DFT results

WMoSi4 (Cmme), (110) surface, 5.9 Å film; rSCAN; electron work function 4.96 eV
rhombohedral WSiC2(11-20) slab (R3m), film thickness 7.8 Å; PBE; electron work function 4.59 eV
intermetallic NbMo2, (10-10)-cut slab, ≈12-Å-thick layer, film plane {211} in the underlying cubic frame, outermost Mo exchanged for Ta; LDA; electron work function 3.57 eV
LiAg2 (P-3m1), (0001) surface, 13.7 Å film; rSCAN; electron work function 4.04 eV
CdFeBr4 (C2/m), sheet, 2 layers; rVV10; electron work function 5.59 eV
rocksalt InN(001) slab, film thickness 9.3 Å; PBEsol (remark: doubtful); electron work function 4.31 eV
rocksalt NbC(001) slab, film thickness 4.4 Å; PBEsol; electron work function 3.47 eV [lab value: NbC (Fm-3m): work function 4.02 eV (298 K)]
rhombohedral NbSSe (R3m), free-standing 2D crystal, 2 layers thick; LDA (remark: doubtful); electron work function 6.12 eV
monoclinic palladium nickel silicide (PdNiSi2) (P2_1/m), (010) slab, film thickness 6.8 Å; PBEsol; electron work function 4.72 eV
orthorhombic MnP(001) slab (Pnma), film thickness 11.7 Å; LDA; electron work function 5.03 eV
CaF2-type CoSi2(111) slab, film thickness 9.2 Å; PBE; electron work function 5.07 eV [lab value: CoSi2 (Fm-3m): work function 4.62 eV (polycrystal)]
rhombohedral tantalum niobium carbide (Ta2Nb2C3) (R3m), (11-20) slab, film thickness 6.2 Å; PBEsol; electron work function 3.90 eV
intermetallic Sc2In, (10-10)-cut slab, thickness ~9 Å, Hf replacing the outermost Sc atoms; HSE06 (remark: doubtful: this k-mesh is coarse for a metal); electron work function 3.84 eV
WRuO4 (Cmmm), (100) surface, 13.6 Å film; PW91; electron work function 5.73 eV
trigonal IrAsI (P3m1), free-standing 2D crystal, 1-layer slab; PBE+D3(BJ) (remark: doubtful); electron work function 4.43 eV
rhombohedral platinum cobalt oxide (PtCoO2) (R-3m), (11-20) slab, film thickness 8.4 Å; LDA+U; electron work function 5.10 eV
LiAg3 (I4/mmm), (100) surface, 8.0 Å film; WC; electron work function 3.88 eV
MnBiSbTe4, substitutional Si impurity at the Sb site (Si(Sb)) in a sheet, 1-in-4 replacement; PBE (remark: doubtful); electron work function 4.39 eV
copper antimonide (Cu2Sb), (001)-cut slab, thickness ~12 Å, As replacing the outermost Sb atoms; PBEsol; electron work function 4.57 eV
orthorhombic intermetallic ThPd(001) slab (Pnma), film thickness 8.7 Å; PBEsol; electron work function 3.18 eV
BiSbSeTe2, neutral Te-on-Bi antisite (Te(Bi)) in a sheet, 20-atom host supercell; PBEsol (remark: doubtful); electron work function 4.57 eV
trigonal Si2CGe(11-20) slab (P3m1), film thickness 8.7 Å; PBE; electron work function 4.45 eV
wilkmanite (Ni3Se4) (C2/m), (110) slab, film thickness 3.5 Å; PBEsol; electron work function 4.90 eV
tetragonal copper oxide (CuO) (P4_2/mmc), (101) slab, film thickness 7.7 Å; PBE+U; electron work function 5.07 eV [lab value: CuO (C2/c): work function 5.34 eV (photoelectric threshold of semiconductor, surface possibly not fully clean)]